Computed values

Q: What does DFT-HSE06 give for triclinic Ca8La8Mn7Fe8ZrO48 (P1)?
A: The theoretical electronic band gap is 2.60 eV.

Task: estimate the DFT-r2SCAN result for monoclinic Y5Nb2O12 (C2/m).
Answer: average volume per atom 13.4 A^3/atom

Task: estimate the DFT-r2SCAN result for tetragonal HfGeO4 (I4_1/amd).
Answer: shear modulus of elasticity 95 GPa and modulus of elasticity 251 GPa

Task: estimate the DFT-r2SCAN result for hexagonal HfSbH (P-6m2).
Answer: magnetic moment 0.00 μ_B/atom

Task: estimate the the study of a defect in HSE06 (with r2SCAN's lattice and size correction) result for an interstitial fluorine atom in rhombohedral In6WO12 (R-3).
Answer: donor level below the CBM (HSE06) 1.87 eV, HSE06 defect acceptor level above the VBM 1.89 eV and HSE06-calculated depth ΔE of the deepest defect level from the closer of E_c and E_v 1.87 eV

Task: estimate the GW (G0W0 from r2SCAN) result for GaAlSb2 (R3m) (start: r²SCAN).
Answer: theoretical electronic band gap 1.09 eV

Task: estimate the DFT-r2SCAN result for hexagonal HoMgGe (P-62m) (remark: 4f moments left out).
Answer: maximum atomic magnetic moment μ_max 0.24 μB, magnetisation μ_0M 0.16 T and magnitude of the spin polarization at the Fermi level 0.00 %

Task: estimate the DFT-r2SCAN result for the (100) cubic Sr3CdS4 surface (P-43m).
Answer: E_surf 0.55 J m⁻²

Task: estimate the r2SCAN+rVV10 result for the (11-22) trigonal BiAlTeO6 surface (P312).
Answer: E_surf 1.20 J m⁻²

Task: estimate the r2SCANh result for tetragonal Bi2NiO6 (P4_2/mnm).
Answer: enthalpy of formation -1.00 eV/atom

Task: estimate the DFT-r2SCAN result for BeCdSn2As4 (I-4).
Answer: shear modulus of elasticity 34 GPa and modulus of elasticity 86 GPa

Q: What does r2SCAN+rVV10 give for MgCdZn2Te4 (I-42m)?
A: The hydrogenic donor ionization energy E_D is 21.2 meV, the hydrogenic donor radius is 35.4 angstrom and the static dielectric constant for point-charge screening is 9.6.